Compound & Space group & System & Theory & Remark & Result \\
\hline
ZnGaAlO$_{4}$ & Imma & Zn vacancy ($\mathrm{V_{Zn}}$) & DD-RSH-CAM & - & (+2/+1) charge transition level above the VBM 2.21 eV \\
glassy Si$_{2}$N$_{2}$O & - & C substituting for N ($\mathrm{C_{N}}$), mean value for the sites sampled & r²SCAN & the same calculation in HSE06 failed its lab check in oxides; a learned potential made the glass & (+2/+1) charge transition level above the VBM -0.80 eV; (+1/0) charge transition level above the VBM -0.02 eV; (0/-1) charge transition level above the VBM 1.55 eV \\
c-diindium trioxide & - & Ge substituting for In ($\mathrm{Ge_{In}}$), 8a site at (0, 0, 0) & r2SCAN with HSE06 band edges & further charges may be stable & (+1/0) charge transition level above the VBM 2.57 eV \\
hafnium zirconate & P-4m2 & Zr vacancy ($\mathrm{V_{Zr}}$) & r2SCAN with HSE06 band edges & - & (+4/+3) charge transition level above the VBM 1.22 eV; (+4/+3) charge transition level below the CBM 4.73 eV; (+1/-1) charge transition level above the VBM 1.71 eV; (+1/-1) charge transition level below the CBM 4.25 eV \\